Calculated properties

amorphous HfO2 with 6.7 OH per nm², tetrakis(tert-butoxo)hafnium adsorbed on a full inhibitor layer of bis(dimethylamino)dimethylsilane (bound by SiMe2(NMe2)2 + H* → SiC4H12N* + C2H7N; 1.7 per nm²), 1.19 nm² cell / transition-state theory on ωB97M-V//r2SCAN+rVV10 (remark: not checked against measurements; crowded by its periodic images; one patch of a glass that a learned potential made; with estimated vibrations) / Arrhenius activation energy for molecular desorption (250 °C) 1.26 eV / 150 °C rate constant for desorption as the intact molecule, as log10(k/s⁻¹) 5.8 / 250 °C rate constant for desorption as the intact molecule, as log10(k/s⁻¹) 8.7 / 350 °C rate constant for desorption as the intact molecule, as log10(k/s⁻¹) 10.6
gaseous RuI2, name: ruthenium diiodide / CCSD(T)//ωB97X-D3(BJ) (remark: not checked against measurements; a ground state's spin is unsure) / adiabatic ionisation potential (AIP) 8.74 eV
acidic Si–C hydrolysis (cluster: SiF₃-CH₃, model for: low-k SiCOH, etchant: aq. H₃O⁺), explicit solvation by 4 further H2O, 1 mol dm⁻³ etchant, by an associative mechanism / B3LYP-D4/C-PCM (remark: this method missed its lab check; probably too high, as the hydronium must stay beside the bond) / Gibbs free energy rise ΔG (25 °C, between the two barrier-defining points of ωB97M-V) 175.5 kJ/mol
initially bare a-InGaZnO₄ with 12.0 HCl adsorbed per nm², removal of one surface atom as H2O(g), 1.16 nm² surface cell / rev-vdW-DF2//r2SCAN+rVV10 (remark: not checked against measurements; a rebuilt layer, which a real surface needn't reach; an upper bound; one patch of a glass that a learned potential made) / energy of removal at the most favourable site found, using surface ligands where any are needed 1.26 eV
Ga-P bond oxidation by H₂O₂ + H₃O⁺ (aqueous, Ga(OH)₂(H₂O)-PH₂ cluster as a model for GaP), 3 additional explicit water molecules, 1 M preassociated etchant, stepwise oxidation / ωB97M-V/SMD//B3LYP-D4 (remark: this method missed its lab check; includes the metal's uptake of water; the metal may hold too few waters) / electronic energy of the fourth transition state relative to the separated reactants (2 H transfers) -397.9 kJ/mol / electronic energy of the fourth intermediate relative to the separated reactants (with the bond whole and a new group other than water on the metal after the oxidant has split) -416.3 kJ/mol / electronic energy of the 5th TS (Ga-P bond breaks) minus the sum of the electronic energies of the isolated reactants -407.2 kJ/mol / ΔEel(separated reactants → product complex) -438.5 kJ/mol
bare CoSi2(111), ending in a Si-Co-Si trilayer, O atom (bonded to C, and to Si of the surface) of intact adsorbed EtCOOH, coverage 0.91 per nm² / RPBE ΔSCF on r2SCAN+rVV10 geometries (remark: its lab check passed, but had no case like this; at best metastable, as a reacted form is lower) / O 1s BE (vs. EF, one-point calibration to experiment) 532.99 eV
amorphous gallium zinc oxide with an atomic Ga:Zn ratio of 2:1, O atom (bonded to 2 Ga at 1.76 to 1.80 Å), no defects, quench #1 / r2SCAN (remark: such values missed their lab check; a learned potential made the glass) / electric quadrupole coupling constant C_Q of the O-17 nucleus 4.91 MHz / quadrupole asymmetry parameter η 0.70
4H-carborundum (P6₃mc), Siᵢ, N↑ − N↓ equivalent to 1 μB at q = +1 and 0 μB at q = 0 / DD-r2SCAN (remark: a lower state was found; one charge is never the lowest (negative U)) / charge-state transition level (+/0) referenced to the VBM 2.00 eV / charge-state transition level (+/0) under the CBM 1.51 eV
bare Cu(111) substrate, ordered monolayer of the amine C4H11N (R-NH2 → RNH2*, R = butyl), molecules packed at 5.21 per nm², 2 to a cell / optB88-vdW on rev-vdW-DF2 geometries (remark: not checked against measurements; noisy by about 0.05 eV) / φ (uncoated substrate) 5.08 eV
clean α-Al₂O₃(0001), surface Al atom (bonded to 5 O; 1.5 Å below the adsorbate-free surface's top heavy atom) beside reacted SiI4 (split into I3Si (on Al and O) and I (on Al)), adsorption density 0.73 nm⁻² / HSE06 ΔSCF on r2SCAN+rVV10 geometries (remark: its lab check passed, but had no case like this; other products may be lower) / EB(Al 2p3/2) − EB(substrate Al 2p3/2) 0.40 eV
initially bare NiSi(010), in the setting Pnma, whose b is the shortest axis, after adsorbing 10.6 H per nm², reaction H(g) → H(surface), 1.13 nm² cell / rev-vdW-DF2//r2SCAN+rVV10 (remark: not checked against measurements; a rebuilt layer, which a real surface needn't reach; the starting surface has a lower form) / mean energy change of the reaction on going from zero to this coverage -2.77 eV
ion-pair process e⁻ + CoCl₂(PH₃) → [CoCl₂]⁻ + [PH₃]⁺ + e⁻ (gas phase) / CCSD(T)//ωB97X-D3(BJ) (remark: not checked against measurements) / thermodynamic threshold energy at 0 K 8.00 eV
the reaction RhCl(PF3)2* + H* → Rh(PF3)2* + HCl* on Si-terminated MnP-type RhSi(011) (axes b < a < c) / r2SCAN+rVV10//rev-vdW-DF2 (remark: the same calculation in rev-vdW-DF2 missed its lab check) / activation energy relative to the separately adsorbed reactants 1.51 eV
SiO2 on 3C-SiC(001), Si atom (bonded to 4 C at 1.88 to 1.89 Å; 7.2 Å into the 3C-SiC from the interface) in a stack / HSE06 ΔSCF (remark: atoms' shifts narrowly missed their lab check; one small model of the interface; the frozen core made Si's shifts 12% too large in test molecules) / core-level Si 2p binding-energy shift (relative to the mean line inside the 3C-SiC) 0.00 eV
B1 titanium monocarbide, Cd_Ti / RPBE (remark: not checked against measurements) / isotropic elastic dipole (positive for lattice expansion) 11.3 eV
Si₀.₅Ge₀.₅(100) 2×1 with a single Cl bonded to each dimer atom, etch step (*Ge)(*GeCl)(*Si)SiCl + Cl2(g) → (*Ge)(*GeCl)SiCl2 + *SiCl (Cl2 breaking the Si-Si back bond), 1.22 nm² surface cell / ωB97M-V//r2SCAN+rVV10 (remark: not checked against measurements; one random arrangement of the alloy) / ΔE_ads before reaction (negative if bound) -0.19 eV / ΔE_rxn (separated reactants → product) -1.97 eV
a-In–Ga–Zn–O with cation ratio In:Ga:Zn = 5:1:3, O atom (bonded to 3 In and 1 Ga; to 2 In and 1 Ga without the defect; 2.70 Å from the defect) at an O vacancy (charge +2; the missing O was bonded to 3 In and 1 Ga; nearest metals In at 2.3 Å, In at 2.3 Å, Ga at 2.5 Å, In at 2.6 Å and In at 3.4 Å) / r2SCAN (remark: not checked against measurements; a learned potential made the glass; without the cell's charged background, about 0.2 eV higher per unit of positive charge; with the core hole its sign may differ) / ΔEB(O 1s, initial state) with respect to the pristine-film O average 0.22 eV / ΔEB(O 1s, initial state) with respect to the same site in the defect-free cell 0.27 eV
C_i in the Mo(110)-electrode/amorphous SiO₂/Mo(110)-electrode stack with 1.8 nm⁻² of excess O, electrode outer plane, interface 1, 8.9×10¹³/cm² / r2SCAN (remark: one site in one model) / shortest bond length of the C atom, to Mo 1.96 Å / Bader charge on C -1.43 e
copper dialuminide (CuAl₂) (I4/mcm), migration of the S interstitial / r2SCAN (remark: not checked against measurements) / migration energy Em along [001] excluding zero-point energy 1.27 eV / ZPE-corrected diffusion barrier along [001] 1.25 eV
a-In–Ga–Zn–O with cation ratio In:Ga:Zn = 1:3:6, Zn atom (bonded to 4 O; 3.37 Å from the defect) at an O vacancy holding one H (charge -1; as H on metal; the missing O was bonded to 1 In, 1 Ga and 1 Zn; nearest metals Ga at 2.1 Å, Zn at 2.3 Å, Zn at 3.1 Å, In at 3.4 Å and Zn at 3.5 Å) / r2SCAN (remark: not checked against measurements; a learned potential made the glass; it may ionize in a larger cell; metals trap two of the electrons, and in HSE06 such forms are almost never as stable as charge +1; without the cell's charged background, about 0.2 eV higher per unit of positive charge; with the core hole its sign may differ) / ΔEB(Zn 1s, initial state) with respect to the pristine-film Zn average -0.62 eV / ΔEB(Zn 1s, initial state) with respect to the same site in the defect-free cell 0.11 eV
the gas-phase dissociation Mo(CO)3(NH3)⁺ → Mo(CO)2(NH3)⁺ + CO / ωB97M-V//ωB97X-D3(BJ) (remark: not checked against measurements; far from the other functionals; a ground state's spin is unsure) / 0 K dissociation energy 1.54 eV
dication [Fe(C₅H₉NO₂)(OH)(H₂O)₄]²⁺ in water, octahedral, sextet, ligand bound by 1 carboxyl O, protonated at amine N; ligand, in any protonation state: L-prolinate / ωB97M-V/SMD//B3LYP-D4 with no outer waters / highest occupied orbital eigenvalue εH -10.881 eV / lowest unoccupied MO energy (orbital may be spatially diffuse) -1.284 eV / continuum-model energy of solvation -788.2 kJ/mol / dipole moment in the center-of-mass frame 5.55 D
second intermediate in the aqueous cleavage of the Zn-O bond of Zn(OH)(H2O)2-OGa(OH)2(H2O) (a cluster model of an oxide of In, Ga, Zn or Sn, such as IGZO or ITO) by HF2⁻, 3 further explicit waters, etchant at 1 mol/L, a path on which the metal first binds the new group; at this point: with the bond whole and a new group other than water on the metal / B3LYP-D4/C-PCM / length of the Zn–O bond to the leaving group 1.981 Å
a-In–Ga–Zn–O with cation ratio In:Ga:Zn = 2:1:2, O atom (bonded to 1 In, 1 Ga and 1 Zn at 1.84 to 2.19 Å), no defects, quench #1 / LAK on r2SCAN geometries (remark: such values missed their lab check; a learned potential made the glass) / electric quadrupole coupling constant C_Q of the O-17 nucleus -3.78 MHz